With HSE06 hybrid DFT, we obtain for Bi on Ga's site in zinc-blende GaAs [F-43m] (neutral) (remark: from a small supercell, whose images affect the defect strongly) a distance between Bi and its 4 nearest As neighbours of 2.77 angstrom and a radial force constant k_r between Bi and each of its 4 nearest As neighbours of 5.8 eV/Å².